DFT results

DFT-PBEsol run on CeNiSb2 (space group No. 129), (100)-oriented surface, 13.0 Å thick film finished: vacuum work function = 3.95 eV
DFT-PBEsol run on AsTe2 (space group P-3m1), (10-10) surface, 14.3 Å film (remark: doubtful) finished: N(E) within ~0.2 eV of E_F = 0.518 states/eV per atom
HSE06+BSE run on Cu2CrSe4 (space group No. 111), ultrathin sheet, number of layers: 1 finished: lowest direct exciton binding energy = 0.769 eV, lowest dipole-allowed exciton energy = 1.069 eV
DFT-r2SCAN run on Sc2NbSi2 (space group No. 127), hafnium substitutional on niobium, sublattice concentration 1/6 finished: length of lattice vector a = 6.917 angstrom, cell parameter along the c axis = 3.784 angstrom, avg. dopant–NN distance (4 neighbors) = 2.758 angstrom, per-atom volume change ΔV/V_0 = 0.850 %
sX-LDA run on PbZnTe2 (space group No. 160), ultrathin sheet, number of layers: 1 (remark: doubtful) finished: ionisation energy = 6.00 eV
DFT-PBEsol run on In4P3As (space group P3m1) finished: lowest ω_opt(Γ) (< 0 if imaginary) = 37.73 cm⁻¹
r2SCAN+SOC run on Ta2W3Mo3 (space group No. 25) finished: N(E) within ~0.4 eV of E_F = 0.436 states/eV per atom
TM run on Pd3Se4 (space group R-3m), Te substituting for Se (site 1 of 2), 1 in 16 (remark: doubtful: it includes the strain energy of another functional's geometry) finished: energy of substitution = -0.09 eV
DFT-HSE06 run on AgCu2Al (space group No. 59), (100)-oriented surface, 4.3 Å thick film (remark: doubtful: it includes the strain energy of another functional's geometry) finished: γ_surf = 1.06 J m⁻²
DFT-PBEsol run on Pb5SnTe6 (space group No. 12), (010)-oriented surface, 20.4 Å thick film finished: γ_surf = 0.38 J m⁻²
DFT-PBEsol run on Ir7NiSnGe3 (space group No. 8) finished: cell volume per atom = 14.4 Å³/atom
PET-OMat-S (machine-learned potential) run on Ta5Mo2 (space group No. 12) finished: G_H = 57.27 GPa, Young's modulus (Voigt–Reuss–Hill average) = 157.1 GPa, ν_VRH = 0.372, longitudinal wave velocity of the polycrystalline aggregate = 4.341 km/s, transverse sound velocity v_t of the polycrystalline aggregate = 1.961 km/s, Debye temperature derived from elastic moduli = 253.7 K